Computed values

At the HSEsol level, Au substituting for Ru in ScHfRuNi (space group F-43m) (1 in 8) shows an electronic DOS in a window of about ±0.4 eV centered on the Fermi energy of 0.532 states/eV per atom.
At the r2SCAN+SOC level, a neutral Pt vacancy (next to 6 Cu and 6 Pt) in Pt7Cu2 (space group P-31m) (27-atom cell) shows an electronic DOS in a window of about ±0.4 eV centered on the Fermi energy of 0.983 states/eV per atom.